First-principles data

- SiHCl* → SiH* + Cl* on the Si-terminated Mo₃Si(110) surface: rev-vdW-DF2 transition-state Si–Cl bond length for the bond being broken 2.80 Å, transition-state imaginary-mode wavenumber with immobile slab atoms, sign dropped 156 cm⁻¹, total net Bader charge of the adsorbed species in the TS geometry -0.48 e, ZPE difference between transition state and initial state -0.03 eV
- dissociation of SiClF₂* into SiF₂* and Cl* on Si-terminated hexagonal MoSi₂(101̄1): rev-vdW-DF2 (remark: the saddle has no imaginary mode on a rigid slab) transition-state Si–Cl bond length for the bond being broken 2.52 Å, total net Bader charge of the adsorbed species in the TS geometry -0.61 e, ZPE difference between transition state and initial state -0.02 eV
- the reaction SiCl2(CH3)2* → SiCl(CH3)2* + Cl* on Ni(111): rev-vdW-DF2 (remark: further bonds break past the saddle) transition-state Si–Cl bond length for the bond being broken 2.21 Å, transition-state imaginary-mode wavenumber with immobile slab atoms, sign dropped 109 cm⁻¹, total net Bader charge of the adsorbed species in the TS geometry -0.11 e, ZPE difference between transition state and initial state -0.01 eV
- SiClF₂(a) → SiF₂(a) + Cl(a) on the Si-terminated (112) face of the tetragonal polymorph of WSi₂: rev-vdW-DF2 (remark: the saddle has no imaginary mode on a rigid slab; the surface itself rearranges) transition-state Si–Cl bond length for the bond being broken 2.74 Å, total net Bader charge of the adsorbed species in the TS geometry -0.71 e, ZPE difference between transition state and initial state -0.02 eV
- surface decomposition of SiH₂Cl* to SiH₂* + Cl* on the Si termination of TiSi₂(111) in the C54 phase: rev-vdW-DF2 transition-state Si–Cl bond length for the bond being broken 2.85 Å, transition-state imaginary-mode wavenumber with immobile slab atoms, sign dropped 49 cm⁻¹, total net Bader charge of the adsorbed species in the TS geometry -0.67 e, ZPE difference between transition state and initial state -0.02 eV
- cyclo[C(CH₂CH₃)(SiCl₂)CHCHCHCH](ads) → cyclo[C(CH₂CH₃)(SiCl)CHCHCHCH](ads) + Cl(ads) over Si-terminated NiSi₂ (111): rev-vdW-DF2 transition-state Si–Cl bond length for the bond being broken 2.40 Å, transition-state imaginary-mode wavenumber with immobile slab atoms, sign dropped 59 cm⁻¹, total net Bader charge of the adsorbed species in the TS geometry -1.17 e, ZPE difference between transition state and initial state -0.03 eV
- reaction SiClOC(CH3)(CHC(CH3)(O))* → SiOC(CH3)(CHC(CH3)(O))* + Cl* on Ni/Si-terminated NiSi(010) (axes b < a < c): rev-vdW-DF2 transition-state Si–Cl bond length for the bond being broken 2.53 Å, transition-state imaginary-mode wavenumber with immobile slab atoms, sign dropped 30 cm⁻¹, total net Bader charge of the adsorbed species in the TS geometry -1.57 e, ZPE difference between transition state and initial state -0.01 eV
- SiCl₂CH₃* → SiClCH₃* + Cl* on the Si-terminated TaSi₂(101̄2) surface: rev-vdW-DF2 transition-state Si–Cl bond length for the bond being broken 2.50 Å, transition-state imaginary-mode wavenumber with immobile slab atoms, sign dropped 54 cm⁻¹, total net Bader charge of the adsorbed species in the TS geometry -0.68 e, ZPE difference between transition state and initial state -0.02 eV